PBEsol on r2SCAN geometries predicts that one impact of a neutral 50 eV Ar atom on bare monoclinic HfO2(-111) slab (incident along the normal, on a line that passes 0.80 Å from O 1.2 Å below the top and 1.59 Å from Hf 1.2 Å below the top, slab at 0 K) (remark: not checked against measurements; one trajectory, not a mean) has a lasting energy change (of the relaxed slab holding the Ar and whatever left it, at rest, over the untouched slab and the free projectile) of 4.83 eV.
r2SCAN+rVV10 on r2SCAN geometries gives one impact of a neutral 15 eV Ar atom on (100)-oriented Si slab with a 2×1 reconstruction and every dimer atom singly terminated by Br (incident along the normal, aimed at a point 0.1 Å from the middle of the widest gap between the top atoms, on a line that passes 1.90 Å from Si 1.2 Å below the top and 0.15 Å from Si 2.5 Å below the top, slab at 0 K) (remark: not checked against measurements; a longer run might end differently; one trajectory, not a mean; too near zero to tell its sign) a lasting energy change (of the relaxed slab holding the Ar and whatever left it, at rest, over the untouched slab and the free projectile) of -0.13 eV.